First-principles data

Formula & Space group & Theory & Result \\
\hline
Mn$_6$Nb$_7$ & R-3m & r²SCAN & distance to the convex hull 27 meV per atom \\
Ag$_2$AlLa$_2$ & C2/m & r²SCAN & distance to the convex hull 52 meV per atom; DOS at the Fermi level 0.91 per eV per atom; Sommerfeld parameter γ from the bare DOS at E$_F$ 10.70 mJ/(mol K²) \\
AsCa & P6$_3$/mmc & r2SCAN+rVV10 & distance to the convex hull 31 meV per atom \\
FeNa$_2$O$_3$ & C2/m & r2SCAN+U & distance to the convex hull 23 meV per atom \\
BiLaSe & P4/nmm & r2SCAN+rVV10 & distance to the convex hull 0.0 meV per atom \\
Br$_{10}$La$_6$Rh & P-1 & r2SCAN+rVV10 & distance to the convex hull 38 meV per atom; cohesive energy 4.62 eV per atom; crystallographic density D$_x$ 4.82 g/cm3 \\
Co2MnO6 & C2/m & r2SCAN+U+rVV10 & distance to the convex hull 163 meV per atom; crystallographic density D$_x$ 4.91 g/cm3 \\
Po$_2$Sb$_2$Se & R-3m & r2SCAN+rVV10 & distance to the convex hull 0.0 meV per atom \\
BiCaF$_6$ & C2/m & r2SCAN+rVV10 & distance to the convex hull 146 meV per atom; cohesive energy 4.16 eV per atom; heat of formation with spin-orbit effects included -2.830 eV per atom \\
Ga$_7$Mg$_3$Pd$_2$ & C2/c & r²SCAN & distance to the convex hull 3 meV per atom \\
Ba$_6$Br$_2$ClN$_3$ & P-3m1 & r2SCAN+rVV10 & distance to the convex hull 5 meV per atom \\
N$_6$Na$_3$NpU$_2$ & C2/m & r²SCAN & distance to the convex hull 12 meV per atom \\